Computed values

| compound | symmetry | case | method | remark | N↑ − N↓ in the atom's Voronoi cell [electrons] |
|---|---|---|---|---|---|
| c-Si | - | (C_Si–Sb_Si) defect complex, charge 0, spin 1/2, about C3v symmetry, nucleus: Si with 4 Si at 2.35 to 2.37 Å, 3.49 Å from the atom with the most spin, mean of 3 alike | r2SCAN on HSE06 geometries | - | 0.015 |
| cubic diamond (C) | - | (O_C–V_C) defect complex, charge -2, spin 1, about Cs symmetry, nucleus: C with 4 C at 1.54 to 1.56 Å, 4.42 Å from the atom with the most spin, mean of 2 alike | r2SCAN on HSE06 geometries | - | 0.030 |
| zinc-blende SiGe | F-43m | P on Si's site next to interstitial H, an ordered alloy, charge +1, spin 1/2, about C3v symmetry, nucleus: P with 1 H at 1.50 Å and 3 Ge at 2.37 to 2.38 Å, part of the defect, 3.35 Å from the atom with the most spin | r2SCAN on HSE06 geometries | this charge is never the stable one | 0.203 |
| monoclinic HfO2 | - | Ru_i defect, charge +2, spin 1, about Ci symmetry, nucleus: Hf with 7 O at 2.04 to 2.21 Å, 2.97 Å from the atom with the most spin, mean of 2 alike | r2SCAN on HSE06 geometries | the ground state is unsure | 0.000 |